First-principles data

α-cristobalite SiO2(101) with 4.9 single silanols per nm², Hf atom (in C2H5Cl2HfO2; bonded to 2 O and 2 Cl, and to 2 O of the surface) of the adsorbed product of the step O-HfCl3* + glycol → O-HfCl2(OCH2CH2OH)* + HCl (earlier: HfCl4 binds at O-H and loses Cl as HCl), coverage 0.61 per nm²
functional: HSE06 ΔSCF on r2SCAN+rVV10 geometries
remark: not checked against measurements; the product may have lower forms; less sure for a transition metal in a compound
XPS chemical shift of Hf 4f7/2 vs. Hf bonded to 4 Cl in HfCl4(g): -1.29 eV

BaIrIn2 (Cmcm), r2SCAN structure, axes a < c < b
functional: r2SCAN + Boltzmann transport with a constant mean free path
remark: this method missed its lab check; so anisotropic that a polycrystal's value can lie far from the mean
1/(e·abs(mean R_H)) at 295 K: 3.53 ×10²² cm⁻³
Hall mobility at 295 K normalized to a 1 nm mean free path: 0.841 cm2/V·s